{"formula": "Im-3m Li(111) on a P6_3/mmc Tc(0001) substrate", "xc": "r2SCAN+rVV10", "work of separation [J/m²]": 2.06, "shortest distance across [Å]": 2.59, "contact potential [eV]": -1.85}
{"formula": "CoAl(110)/TaN(10−10) (tungsten carbide structure)", "xc": "r2SCAN+rVV10", "work of separation [J/m²]": 2.48, "work of adhesion (at most twice the metal's surface energy) [J/m²]": 2.48, "contact angle [degrees]": 94.1, "spacing [Å]": 1.79}
{"formula": "Fd-3m Si(110) on a Pna2_1 LiB3O5(100) substrate", "xc": "r2SCAN+rVV10", "work of separation [J/m²]": 1.47, "shortest distance across [Å]": 1.71, "interface dipole [eV]": 1.77}
{"formula": "Ni–GaAs(100) interface", "xc": "r2SCAN with HSE06 band edges", "remark": "this method failed a lab check: a barrier's change between two contacts on one III–V crystal; this method failed a lab check: a barrier's change between two nitrides or other such compounds on Si or Ge", "electron barrier [eV]": 0.706, "hole barrier [eV]": 0.519, "lab value": "Ni on GaAs: Schottky barrier for electrons = 0.9 eV ((-1-1-1) face, 300 K, n-type, chemically etched surface, I-V), Schottky barrier for holes = 0.58 eV (single crystal, (110) face, 300 K, p-type, chemically etched surface, I-V)"}